Calculated properties

HSE06-D3(BJ)//r2SCAN+rVV10 run on bare Ge(100) slab with p(2×2) dimer buckling, etch step Br2(g) → 2 Br (each on 1 Ge) (Br2 breaking its Br-Br bond), 1.28 nm² cell (remark: its k-points omit Γ, so the gap may be too wide) finished: calculated gap of the thin slab with its surface states (before the step) = 0.75 eV, highest occupied level of the slab (before the step, relative to vacuum) = -5.09 eV, lowest unoccupied level of the slab (before the step, relative to vacuum) = -4.34 eV, calculated gap of the thin slab with its surface states (with the products adsorbed) = 0.84 eV
HSE06-D3(BJ)//r2SCAN+rVV10 run on Cl-terminated Si(001)-2×1 (except at the reaction site), reaction Br* + H* → HBr(g) (recombinative desorption) at the two atoms of one dimer (Si-Br and Si-H), 2.36 nm² cell (remark: its k-points omit Γ, so the gap may be too wide) finished: calculated gap of the thin slab with its surface states (before the step) = 2.29 eV, highest occupied level of the slab (before the step, relative to vacuum) = -6.65 eV, lowest unoccupied level of the slab (before the step, relative to vacuum) = -4.36 eV, calculated gap of the thin slab with its surface states (after the step, with any gaseous product gone) = 1.55 eV, highest occupied level of the slab (after the step, with any gaseous product gone, relative to vacuum) = -6.30 eV, lowest unoccupied level of the slab (after the step, with any gaseous product gone, relative to vacuum) = -4.75 eV
HSE06-D3(BJ)//r2SCAN+rVV10 run on β-Si₃N₄(0001) functionalized with 6.0 NH₂ and 6.0 NH per square nanometer, reaction N-SiH2Cl* + NH2 → N-SiHCl* + NH3 (hydrogen abstraction by a radical; following N-H* + SiH2Cl2 → N-SiH2Cl* + HCl; the grafted Si is bonded to one NH of the surface), 1.50 nm² cell finished: calculated gap of the thin slab with its surface states (before the step) = 4.44 eV, highest occupied level of the slab (before the step, relative to vacuum) = -5.32 eV, lowest unoccupied level of the slab (before the step, relative to vacuum) = -0.88 eV, calculated gap of the thin slab with its surface states (at the transition state) = 2.14 eV, calculated gap of the thin slab with its surface states (after the step, with any gaseous product gone) = 2.82 eV, highest occupied level of the slab (after the step, with any gaseous product gone, relative to vacuum) = -5.37 eV
HSE06-D3(BJ)//r2SCAN+rVV10 run on hydrogen-covered (110) surface of silicon, neutral In atom on Si's site, 1.25 nm² cell (remark: its electronic state is in doubt; its k-points omit Γ, so the gap may be too wide) finished: calculated gap of the thin slab with its surface states (with In in the top atomic layer) = 0.26 eV, highest occupied level of the slab (with In in the top atomic layer, relative to vacuum) = -5.39 eV, lowest unoccupied level of the slab (with In in the top atomic layer, relative to vacuum) = -5.13 eV, calculated gap of the thin slab with its surface states (with In in the second atomic layer) = 0.28 eV, highest occupied level of the slab (with In in the second atomic layer, relative to vacuum) = -5.23 eV, lowest unoccupied level of the slab (with In in the second atomic layer, relative to vacuum) = -4.95 eV
HSE06-D3(BJ)//r2SCAN+rVV10 run on amorphous SiO2 with 4.1 OH per nm², etch step (*O)Si(OH)3 + HF(g) → *OH + SiF(OH)3(g) (HF breaking the last Si-O back bond; once the site has reacted with 2 H2O), at the Si that starts bonded to O at 1.61, O at 1.61, O at 1.63 and O at 1.65 Å, whose 1.63 Å bond breaks, 1.45 nm² cell (remark: one patch of a glass that a learned potential made; one site of one small amorphous model; the surface is metastable, as it has a lower form) finished: calculated gap of the thin slab with its surface states (before the step) = 7.34 eV, highest occupied level of the slab (before the step, relative to vacuum) = -8.98 eV, lowest unoccupied level of the slab (before the step, relative to vacuum) = -1.64 eV, calculated gap of the thin slab with its surface states (after the step, with any gaseous product gone) = 7.53 eV, highest occupied level of the slab (after the step, with any gaseous product gone, relative to vacuum) = -8.93 eV, lowest unoccupied level of the slab (after the step, with any gaseous product gone, relative to vacuum) = -1.40 eV
HSE06-D3(BJ)//r2SCAN+rVV10 run on amorphous Al2O3 with 7.2 F per nm², etch step *AlF + HF(g) → *AlF-F + H (on 1 O) (HF splitting its H-F bond), at a site with one Al that starts bonded to F at 1.78, O at 1.80, O at 1.88, O at 1.88 and O at 1.88 Å, 1.11 nm² cell (remark: one patch of a glass that a learned potential made; one site of one small amorphous model; the surface is metastable, as it has a lower form) finished: calculated gap of the thin slab with its surface states (before the step) = 5.53 eV, highest occupied level of the slab (before the step, relative to vacuum) = -9.28 eV, lowest unoccupied level of the slab (before the step, relative to vacuum) = -3.74 eV, calculated gap of the thin slab with its surface states (at the transition state) = 5.55 eV
HSE06-D3(BJ)//r2SCAN+rVV10 run on H-covered 4H-SiC(11-20), neutral Sn atom on Si's site, 1.07 nm² cell (remark: its k-points omit Γ, so the gap may be too wide) finished: calculated gap of the thin slab with its surface states (with Sn in the top atomic layer) = 4.12 eV, highest occupied level of the slab (with Sn in the top atomic layer, relative to vacuum) = -5.74 eV, lowest unoccupied level of the slab (with Sn in the top atomic layer, relative to vacuum) = -1.62 eV, calculated gap of the thin slab with its surface states (with Sn in the second atomic layer) = 4.12 eV, highest occupied level of the slab (with Sn in the second atomic layer, relative to vacuum) = -5.78 eV, lowest unoccupied level of the slab (with Sn in the second atomic layer, relative to vacuum) = -1.66 eV
HSE06-D3(BJ)//r2SCAN+rVV10 run on 4H-SiC(000-1) surface covered with H atoms, reaction SiH4(g) + H* → SiH3* + H2(g) (exchange with a surface group; the molecule's Si atom gives one of its own H atoms to the leaving group, and takes the surface's) at a surface C atom, 0.98 nm² cell (remark: its k-points omit Γ, so the gap may be too wide) finished: calculated gap of the thin slab with its surface states (before the step) = 3.81 eV, highest occupied level of the slab (before the step, relative to vacuum) = -4.56 eV, lowest unoccupied level of the slab (before the step, relative to vacuum) = -0.75 eV, calculated gap of the thin slab with its surface states (after the step, with any gaseous product gone) = 3.81 eV, highest occupied level of the slab (after the step, with any gaseous product gone, relative to vacuum) = -4.96 eV, lowest unoccupied level of the slab (after the step, with any gaseous product gone, relative to vacuum) = -1.14 eV
HSE06-D3(BJ)//r2SCAN+rVV10 run on AlN(0001), with NH2 on three in four of the top Al atoms and NH3 on the rest, etch step *Al + *NH2 + HF(g) → *Al-F + NH3(g) (HF turning NH2 into NH3), 1.00 nm² cell (remark: one edge is a state of the slab's back; the polar slab has an unscreened field) finished: calculated gap of the thin slab with its surface states (before the step) = 3.42 eV, highest occupied level of the slab (before the step, relative to vacuum) = -5.89 eV, lowest unoccupied level of the slab (before the step, relative to vacuum) = -2.47 eV, calculated gap of the thin slab with its surface states (after the step, with any gaseous product gone) = 3.24 eV, highest occupied level of the slab (after the step, with any gaseous product gone, relative to vacuum) = -5.90 eV, lowest unoccupied level of the slab (after the step, with any gaseous product gone, relative to vacuum) = -2.67 eV
HSE06-D3(BJ)//r2SCAN+rVV10 run on hydroxylated monoclinic ZrO2(-111), with 2.3 terminal OH, 2.3 bridging OH and 2.3 H2O per nm², reaction O-H* + HfCl4 → O-HfCl3* + HCl (first ligand exchange), 1.33 nm² cell finished: calculated gap of the thin slab with its surface states (before the step) = 5.58 eV, highest occupied level of the slab (before the step, relative to vacuum) = -7.37 eV, lowest unoccupied level of the slab (before the step, relative to vacuum) = -1.79 eV, calculated gap of the thin slab with its surface states (at the transition state) = 5.52 eV, calculated gap of the thin slab with its surface states (after the step, with any gaseous product gone) = 5.55 eV, highest occupied level of the slab (after the step, with any gaseous product gone, relative to vacuum) = -8.32 eV
HSE06-D3(BJ)//r2SCAN+rVV10 run on clean Si(001)-2×1, with its top layer of Ge, reaction Pb (adatom) + Ge (top layer) → Pb (top layer) + Ge (adatom) (incorporation of an adatom), 2.36 nm² cell (remark: its k-points omit Γ, so the gap may be too wide) finished: calculated gap of the thin slab with its surface states (with Pb as an adatom) = 1.00 eV, highest occupied level of the slab (with Pb as an adatom, relative to vacuum) = -5.07 eV, lowest unoccupied level of the slab (with Pb as an adatom, relative to vacuum) = -4.06 eV, calculated gap of the thin slab with its surface states (with Pb in the top layer, and the Ge atom that it displaced as an adatom nearby) = 1.04 eV, highest occupied level of the slab (with Pb in the top layer, and the Ge atom that it displaced as an adatom nearby, relative to vacuum) = -5.15 eV, lowest unoccupied level of the slab (with Pb in the top layer, and the Ge atom that it displaced as an adatom nearby, relative to vacuum) = -4.11 eV
HSE06-D3(BJ)//r2SCAN+rVV10 run on (100)-oriented Si₀.₅Ge₀.₅ with a 2×1 surface whose dimer atoms each carry one H, etch step (*Si)Si(OH)3 + H2O(g) → *SiH + Si(OH)4(g) (H2O breaking the last Si-Si back bond; once the site has reacted with 2 H2O), at the Si that starts bonded to O at 1.63, O at 1.64, O at 1.65 and Si at 2.36 Å, whose 2.36 Å bond breaks, 1.22 nm² cell (remark: its k-points omit Γ, so the gap may be too wide; one random arrangement of the alloy) finished: calculated gap of the thin slab with its surface states (before the step) = 2.19 eV, highest occupied level of the slab (before the step, relative to vacuum) = -5.43 eV, lowest unoccupied level of the slab (before the step, relative to vacuum) = -3.24 eV, calculated gap of the thin slab with its surface states (at the transition state) = 1.83 eV
HSE06-D3(BJ)//r2SCAN+rVV10 run on fluorinated C-type (bixbyite) In₂O₃(111) with 3.4 μ-F per nm², etch step HBr(g) → Br (on 3 In) + H (on 1 O) (HBr splitting its H-Br bond, starting over In and O), 1.78 nm² cell finished: calculated gap of the thin slab with its surface states (before the step) = 2.70 eV, highest occupied level of the slab (before the step, relative to vacuum) = -7.98 eV, lowest unoccupied level of the slab (before the step, relative to vacuum) = -5.27 eV, calculated gap of the thin slab with its surface states (with the products adsorbed) = 2.70 eV
HSE06-D3(BJ)//r2SCAN+rVV10 run on AlN(0001)-2x2 (clean, with Al adatoms), neutral In atom on Al's site, 1.00 nm² cell (remark: its k-points omit Γ, so the gap may be too wide) finished: calculated gap of the thin slab with its surface states (with In in the top atomic layer (a threefold site)) = 1.17 eV, highest occupied level of the slab (with In in the top atomic layer (a threefold site), relative to vacuum) = -4.62 eV, lowest unoccupied level of the slab (with In in the top atomic layer (a threefold site), relative to vacuum) = -3.44 eV, calculated gap of the thin slab with its surface states (with In in the third atomic layer) = 1.73 eV, highest occupied level of the slab (with In in the third atomic layer, relative to vacuum) = -4.58 eV, lowest unoccupied level of the slab (with In in the third atomic layer, relative to vacuum) = -2.84 eV
HSE06-D3(BJ)//r2SCAN+rVV10 run on amorphous Si₂N₂O with 1.7 × 10¹⁴ NH₂/cm², 3.4 × 10¹⁴ OH/cm² and 3.4 × 10¹⁴ NH/cm², etch step (*NH)2(*O)Si(OH) + HF(g) + HF(g) → (*NH)2(*O)SiF + HF(g) + H2O(g) (HF replacing OH, with a second HF as the proton's relay), at the Si that starts bonded to O at 1.62, O at 1.66, N at 1.70 and N at 1.73 Å, whose 1.62 Å bond breaks, 1.18 nm² cell (remark: one patch of a glass that a learned potential made; one site of one small amorphous model; the saddle covers only a later part of the step; the surface is metastable, as it has a lower form) finished: calculated gap of the thin slab with its surface states (at the transition state) = 5.16 eV
HSE06-D3(BJ)//r2SCAN+rVV10 run on clean Si(001)-2×1, with its top layer of Sb, reaction In (adatom) + Sb (top layer) → In (top layer) + Sb (adatom) (incorporation of an adatom), 2.36 nm² cell (remark: its k-points omit Γ, so the gap may be too wide) finished: calculated gap of the thin slab with its surface states (with In in the top layer, and the Sb atom that it displaced as an adatom nearby) = 1.09 eV, highest occupied level of the slab (with In in the top layer, and the Sb atom that it displaced as an adatom nearby, relative to vacuum) = -5.29 eV, lowest unoccupied level of the slab (with In in the top layer, and the Sb atom that it displaced as an adatom nearby, relative to vacuum) = -4.20 eV
HSE06-D3(BJ)//r2SCAN+rVV10 run on clean amorphous InGaZnO₄ surface, etch step CH2F2(g) → CH2F (on 1 O) + F (on 2 Zn) (CH2F2 breaking its C-F bond), 1.16 nm² cell (remark: one patch of a glass that a learned potential made) finished: calculated gap of the thin slab with its surface states (before the step) = 2.99 eV, highest occupied level of the slab (before the step, relative to vacuum) = -8.03 eV, lowest unoccupied level of the slab (before the step, relative to vacuum) = -5.04 eV, calculated gap of the thin slab with its surface states (at the transition state) = 3.00 eV, calculated gap of the thin slab with its surface states (with the products adsorbed) = 2.97 eV